DFT results

Q: What does r²SCAN give for TlAgPdF6 (thallium silver palladium fluoride) in P4_2nm?
A: The average Bader charge of Tl is 0.99 e, the average Bader charge of Ag is 0.90 e, the average Bader charge of Pd is 1.83 e and the average Bader charge of F is -0.62 e.

Q: What does r²SCAN give for BiIn2IrO8 (bismuth indium iridium oxide) in Cmmm?
A: The energy above hull (E_hull) is 8 meV atom⁻¹, the energy of cohesion is 4.36 eV/atom, the ρ is 8.28 g/cm³ and the formation energy with SOC is -1.255 eV/atom.

Task: estimate the r²SCAN result for ZnLi2GeS4 in Pna2_1.
Answer: G-modulus 21.9 GPa, Young's modulus 56.5 GPa, Poisson ratio 0.29, ρ 2.90 g/cm³, bulk modulus 45.4 GPa and elastic anisotropy (universal index) 0.24
As measured, ZnLi2GeS4 (α, orthorhombic) has a density of 2.922 g/cm³ (X-ray density).

Task: estimate the r²SCAN result for Pt12AgIn3 in P4/mmm.
Answer: Fermi-level DOS projected onto Pt 5d orbitals (per eV per Pt atom) 1.01, Fermi-level DOS projected onto Ag 4d orbitals (per eV per Ag atom) 0.27, Fermi-level DOS projected onto In 5s orbitals (per eV per In atom) 0.20 and Fermi-level DOS projected onto In 5p orbitals (per eV per In atom) 0.12

Task: estimate the r²SCAN result for La4IrPd2 intermetallic in C2/m.
Answer: real part of the dielectric function at 633 nm -0.16 and imaginary permittivity ε″ at 633 nm 16

Q: What does HSE give for SnSHI in C2/m?
A: The theoretical minimum direct band gap is 2.13 eV, the theoretical E_gap with SO coupling is 1.96 eV and the theoretical minimum direct band gap with spin-orbit coupling is 2.02 eV.

Q: What does r²SCAN give for Fr2TlGdF6 (francium thallium gadolinium fluoride) in Fm-3m?
A: The Vzz(Fr) is 0.00 ×10²¹ V/m², the Vzz(Tl) is 0.00 ×10²¹ V/m², the Vzz(Gd) is 0.00 ×10²¹ V/m², the Vzz(F) is 0.70 ×10²¹ V/m² and the ηQ(F) is 0.00.

Task: estimate the r²SCAN result for Nb8Al intermetallic in Fmmm.
Answer: density of electronic states at εF 0.94 per eV per atom

Task: estimate the r²SCAN result for Mn3Pt12Si (manganese platinum silicide) in P4/mmm.
Answer: average volume per atom 15 A^3/atom

Task: estimate the r²SCAN result for MnPtGa intermetallic in P-62m.
Answer: intraband plasma frequency 4.17 eV, rms Fermi velocity ⟨v_F²⟩^(1/2) 4.92 ×10⁵ m/s, product of resistivity and mean free path 17.1 ×10⁻¹⁶ Ω m², minimum unscreened plasma frequency 4.06 eV, largest principal plasma frequency 4.22 eV and resistivity × MFP along the best axis 14.7 ×10⁻¹⁶ Ω m²

Q: What does r²SCAN+U give for BaLaMnO4 in Pnma?
A: The Néel temperature TN is 25 K, the mean-field transition temperature TMF is 48 K, the paramagnetic Curie temperature θp is -64 K, the magnon band width is 6.1 meV, the largest spin-wave velocity is 2.9 km s⁻¹ and the lowest magnon propagation speed is 1.4 km s⁻¹.

Q: What does r²SCAN+U give for Ba2AlMoO6 (barium aluminum molybdenum oxide) in I4/mmm?
A: The mh* (ab plane) is 2.1 m0 and the effective hole mass along the crystallographic c axis is 6.7 m0.